Task: estimate the DD-r2SCAN result for an Au atom occupying a Mg lattice site (Au_{Mg}) in cubic magnesium monoxide (Fm-3m, #225) (net spin 1 μB at charge +2 and 2 μB at charge +1) (remark: the spin is unsure; a lower electronic state was found; from an extrapolated curve; such barriers missed their lab check, and real ones can be far lower).
Answer: height of the crossing point above the initial-state minimum in the configuration coordinate diagram, hole capture at q = +1 0.07 eV

Task: estimate the GGA-PBEsol result for the band of the bend of OH bonded to Si (mixed with the motion of the slab's own bonds; Si-O stretch of OH bonded to Si; the 2nd highest in wavenumber of 3 such; one mode per cell) at the reacting site before the step O-H* + SiMe2(NMe2)2 → O-SiMe(NMe2)2* + CH4 on amorphous SiO2 with a surface OH density of 4.1 nm⁻² (1.5 nm² cell) (remark: such values missed their lab check in r2SCAN+rVV10; one small patch, and a learned potential made the glass; less sure, as it couples to atoms that were held).
Answer: harmonic normal-mode frequency 853 cm-1

Q: What does TASK on r2SCAN geometries give for MgZnO2:Al (space group Pmc2₁) with Al substituting 6.25% of Mg, [Al_Mg] = 1.3×10²¹ cm⁻³ (ordered alloy, periodic array of neutral dopants, at the undoped r2SCAN lattice, no spin-orbit coupling) (remark: the same calculation in HSE06 missed its lab check)?
A: The optical (conductivity) effective mass of electrons in the a direction (undoped host, RBA, same carrier density) is 0.502 m_0, the conductivity effective mass along b for the undoped host with rigid bands filled to the same electron concentration is 0.531 m_0 and the optical effective mass along the c axis (undoped host, rigid bands, same electron concentration) is 0.513 m_0.

Task: estimate the r2SCAN+rVV10 result for the band of the twist of CH2 bonded to C and three Ru (one mode per cell) at the reacting site after the step ZnEt2 → ZnEt* + Et* on adsorbate-free Ru(0001) (1.0 nm² cell) (remark: such values missed their lab check in r2SCAN+rVV10; the product may have lower forms).
Answer: harmonic normal-mode frequency 1355 cm-1 and harmonic wavenumber with deuterium substituted for hydrogen 1002 cm-1

Q: What does PBE0-D3(BJ)//ωB97X-D3(BJ) give for the gas-phase protolysis Ti(CH3)2Cp2 + HI → Ti(CH3)Cp2I + CH4 (remark: the same calculation in ωB97M-V missed its lab check on activation energies)?
A: The singlet TS enthalpy at 298 K with respect to the isolated reactants (step 1 of 2) is -10.5 kJ/mol.

Task: estimate the r2SCAN on HSE06 geometries result for a Cr atom occupying a Zr lattice site (Cr_{Zr}) in monoclinic zirconium(IV) oxide (P2_1/c, #14) (charge 0, spin 1, about C1 symmetry, nucleus: Zr with 7 O at 2.06 to 2.28 Å, 3.27 Å from the atom with the most spin) (remark: hardly checked against measurements for such a metal; the isotropic part lacks core polarization; in a test radical the isotropic part was over 25% off the all-electron value).
Answer: ⁹¹Zr anisotropic hyperfine coupling constant b (A∥ = a + 2b) -0.54 MHz

Task: estimate the r2SCAN + T-matrix and Boltzmann transport result for Gd on a lattice site (Gd_{C}) in cubic carbon (Fd-3m, #227) (neutral, 1 unpaired electron, 1e20 defects/cm³) (remark: this method missed its lab check; leaves out scattering by the defect's spin or reorientation; the force constants are rough; its structure depends on the supercell's size).
Answer: average rate of phonon scattering by defects at 4 THz from bond-stiffness changes alone 17 ns⁻¹, average rate of phonon scattering by defects at 6 THz from bond-stiffness changes alone 610 ns⁻¹, average rate of phonon scattering by defects at 8 THz from bond-stiffness changes alone 270 ns⁻¹, average rate of phonon scattering by defects at 12 THz from bond-stiffness changes alone 230 ns⁻¹, average rate of phonon scattering by defects at 16 THz from bond-stiffness changes alone 190 ns⁻¹ and average rate of phonon scattering by defects at 24 THz from bond-stiffness changes alone 150 ns⁻¹

Task: estimate the G0W0@ωB97X-D3(BJ)//ωB97X-D3(BJ) result for gaseous SiMe2(NHSiMe3) (name: dimethyl(trimethylsilylamido)silicon) (remark: not checked against measurements).
Answer: electron binding energy of occupied level 1, numbered downward from the highest with degenerate levels taken together 7.0 eV, electron binding energy of occupied level 2, numbered downward from the highest with degenerate levels taken together 9.6 eV, electron binding energy of occupied level 3, numbered downward from the highest with degenerate levels taken together 10.0 eV, electron binding energy of occupied level 4, numbered downward from the highest with degenerate levels taken together 10.8 eV, electron binding energy of occupied level 5, numbered downward from the highest with degenerate levels taken together 11.0 eV and electron binding energy of occupied level 6, numbered downward from the highest with degenerate levels taken together 11.3 eV

Task: estimate the r2SCAN ΔSCF on r2SCAN+rVV10 geometries result for an F atom (bonded to P) of intact adsorbed PF5 on hydroxylated α-Al2O3(0001) slab carrying 15.3 bridging OH groups per square nanometer of surface (coverage 0.73 per nm²) (remark: not checked against measurements; at best metastable, as a reacted form is lower; a bond of the surface opens).
Answer: EB(F 1s) minus mean EB of the 5 F bonded to P in gaseous PF5 -3.94 eV, F 1s CLS, initial-state component, relative to F bonded to P in PF5(g), 5-atom mean -3.01 eV and ΔEFS(F 1s) relative to the mean over 5 F atoms bonded to P in gaseous PF5 -0.93 eV

Task: estimate the r2SCAN+rVV10 result for a free-standing (-111) film of 8 cation layers cut from monoclinic (P21/c) Hf0.5Zr0.5O2 (Hf and Zr in alternate planes, with 4 × (O replaced by 2 F) on each face per 44 Å² cell) (remark: the same calculation in HSE06 missed its lab check; the k-mesh can miss a band edge).
Answer: ionization energy from the bulk VBM averaged over both surfaces 9.59 eV

Task: estimate the HSE result for the Te–vacancy complex (Te_{P}–V_{Ga}) in zincblende gallium monophosphide (F-43m, #216) (charge +1, spin 3/2, about C3v symmetry, nucleus: P with 4 Ga at 2.36 Å, 3.79 Å from the atom with the most spin, mean of 6 alike) (remark: the ground state is unsure).
Answer: net unpaired spin inside the atomic Voronoi polyhedron 0.045 electrons, net s-electron spin within the atom's projector augmented-wave sphere 0.002 electrons and PAW-sphere p spin population of the atom 0.028 electrons

Q: What does r²SCAN give for an O atom (bonded to 1 In, 1 Ga and 1 Zn; 3.60 Å from the defect) at an O vacancy with one H 3.2 Å away (charge -1; as H on metal; the missing O was bonded to 1 In, 1 Ga and 2 Zn; the metals nearest to the vacant site are Ga at 1.5 Å, In at 1.9 Å, Zn at 2.2 Å, In at 3.0 Å and In at 3.6 Å) in amorphous In-Ga-Zn-O (In:Ga:Zn = 2:1:2) (remark: such values missed their lab check; a learned potential made the glass; metals trap two of the electrons, and in HSE06 such forms are almost never as stable as charge +1)?
A: The ¹⁷O C_Q is 4.78 MHz and the ηQ is 0.85.

Q: What does PBEsol on HSE06 geometries give for the N–Ti complex (N_{C}–Ti_{Si}) in 4H-carborundum (P6_3mc, #186) (4H polytype, charge 0, spin 1/2, on the hexagonal site of C and the quasi-cubic site of Si, about Cs symmetry, nucleus: Si with 4 C at 1.85 to 1.91 Å, 3.22 Å from the atom with the most spin, mean of 2 alike) (remark: the isotropic part lacks core polarization)?
A: The ²⁹Si a_iso is -9.62 MHz and the anisotropic ²⁹Si hyperfine constant b (A∥ = a + 2b) is -0.55 MHz.

Q: What does ωB97X-D3(BJ) give for the transition state of the gas-phase protolysis Nb((CH3)3CN)(N(CH3)2)3 + (CH3)3CNH2 → Nb((CH3)3CNH)((CH3)3CN)(N(CH3)2)2 + HN(CH3)2 (singlet path)?
A: The length of the developing hydrogen–nitrogen bond is 1.29 angstrom and the H–N Mayer bond order (forming bond) is 0.44.

Task: estimate the harmonic transition-state theory on optB88-vdW//rev-vdW-DF2 result for the reaction Al(C2H5)2(dmap)* → Al(C2H5)(dmap)* + C2H5* on Al/Cu-terminated θ-CuAl2(101) (dmap: 1-dimethylamino-2-propoxide) (remark: the same calculation in rev-vdW-DF2 missed its lab check on barriers).
Answer: log10 of the forward rate constant in s⁻¹ at 200 °C 5.1, log10 of the forward rate constant in s⁻¹ at 300 °C 6.4, log10 of the forward rate constant in s⁻¹ at 400 °C 7.3, log10 of the reverse rate constant in s⁻¹ at 300 °C, per site at unit coverages 3.2 and log10 of the reaction probability per incident gas molecule at 300 °C 0.0

Q: What does r2SCAN with semicore states give for an O atom (bonded to 1 In, 2 Ga and 1 Zn at 1.81 to 2.42 Å) in amorphous In-Ga-Zn-O (In:Ga:Zn = 1:4:1) (defect-free, quenched sample 6) (remark: such values missed their lab check; a learned potential made the glass)?
A: The ¹⁷O C_Q is 4.10 MHz.

Q: What does ωB97M-V/C-PCM//B3LYP-D4 give for the reaction Si(OH)3-SiH2F + F⁻ (Si-Si cleavage, aqueous, Si cluster model) (3 further explicit waters, etchant at 1 mol/L, an alternative to the lowest path found, associative path) (remark: this method missed its lab check)?
A: The overall free-energy barrier ΔG‡ (25 °C, largest climb from the reactants or any earlier minimum) is 38.0 kJ/mol.

Task: estimate the rev-vdW-DF2//r2SCAN+rVV10 result for the removal of one surface atom as Ag(g) on initially unpassivated silver (111) surface with oxygen adsorbed to an areal density of 13.9 atoms/nm² (0.86 nm² cell) (remark: not checked against measurements; a rebuilt layer, which a real surface needn't reach; an upper bound).
Answer: minimum removal energy over the sites sampled, any ligands coming from the surface 3.10 eV

Q: What does LAK ΔSCF on r2SCAN geometries give for the nearest metal to an H on metal at an O vacancy holding one H (charge +1) in amorphous In-Ga-Zn-O (In:Ga:Zn = 3:2:1) (remark: not checked against measurements; a learned potential made the glass; some sites include a lasting rearrangement of the glass)?
A: The Ga 2p XPS BE shift variability between sites where the probed atom is Ga (1 SD, n = 13) is 0.30 eV and the In 3d XPS BE shift variability between sites where the probed atom is In (1 SD, n = 10) is 0.29 eV.

Task: estimate the r²SCAN result for O_i in a-Ga2O3 (at a site where it rests at charge 0 as a peroxide ion, with O bonded to Ga at 1.93 Å, Ga at 1.95 Å, and O bonded to Ga at 1.93 Å) (remark: a learned potential made the glass; not checked against measurements, and a related check on crystals missed; one site in one model; includes a lasting rearrangement of the glass).
Answer: ε(0/-2) − Ev 1.16 eV

Q: What does r2SCAN on r2SCAN+rVV10 geometries give for 2H-WSe2 (P63/mmc) with Mo on 4.17% of the W sites (6.7×10²⁰ cm⁻³) (bulk layered crystal, periodic array of neutral dopants, at the undoped r2SCAN+rVV10 lattice, no spin-orbit coupling) (remark: not checked against measurements)?
A: The EC at 0.25 of K→H minus E_CBM (undoped host) is 0.255 eV, the doped-minus-undoped energy of the conduction valley at 0.25 of the way from K to H relative to the conduction band edge is 0.002 eV, the K valley depth below the valence band maximum (undoped host) is 0.225 eV and the change on doping in the depth of the valence valley at K below the valence band edge is 0.002 eV.

Q: What does r²SCAN give for Si GB diffusion in fcc Cu (along the Σ3(112)[1-10] STGB) (remark: this method missed its lab check)?
A: The migration energy of the substitutional silicon–copper vacancy complex along [1-10] is 0.61 eV, the migration energy of the substitutional silicon–copper vacancy complex along [11-1] is 0.90 eV, the activation energy for migration of the Si interstitial or interstitialcy along [1-10] is 0.51 eV and the activation energy for migration of the Si interstitial or interstitialcy along [11-1] is 0.68 eV.

Q: What does rev-vdW-DF2 give for the reaction Mo(CH2CHCH2)Cp(CO)2* → Mo(cyclo[CCHCHCHCH])(CH2CHCH2)(CO)2* + H* on Mo(321) precovered with 10.8 O per nm² (1.67 nm² cell) (remark: this method missed its lab check on clean surfaces' barriers; an adsorbed state may be short-lived; it may split as it lands; the barrier may be far too high, as the path may not begin at the reactant's lowest pose)?
A: The ETS − EIS, with the adsorbed reactant as initial state is 0.89 eV.

Task: estimate the GGA-PBEsol result for the band of the C-C stretch of CH bonded to two C (mixed with the Si-C stretch of C bonded to two C and Si; bend of CH bonded to two C; the 4th highest in wavenumber of 4 such; one mode per cell) at the reacting site after the step Si-H* + SiPh(OMe)3 → Si-SiPh(OMe)2* + MeOH on Si(100)-(2×1):H with one H bonded to each Si of every dimer (1.2 nm² cell) (remark: the product may have lower forms).
Answer: bond length averaged over the stretching bonds 1.401 angstrom